First-principles data

* interstitial H near the interface of HfO2/SiO2 on Si0.75Ge0.25(001) strained to Si, 0.6 Å into the amorphous SiO2 from interface 4, the lower (001) face of Si0.75Ge0.25 against SiO2, bonded to 2 Si at charge +1, bonded to 1 Si at charge -1: r2SCAN (remark: one site in one model; the same calculation in HSE06 missed its lab check) 0/-1 trap level above the Si₀.₇₅Ge₀.₂₅ valence band edge 0.32 eV
* an O vacancy with added H near the interface of SiO2 on Si0.75Ge0.25(001) strained to Si, 0.3 Å into the Si0.75Ge0.25 from interface 1: HISS (remark: one site in one model; the same calculation in HSE06 missed its lab check) +1/0 trap level above the Si₀.₇₅Ge₀.₂₅ valence band edge 0.68 eV, 0/-1 trap level above the Si₀.₇₅Ge₀.₂₅ valence band edge 1.03 eV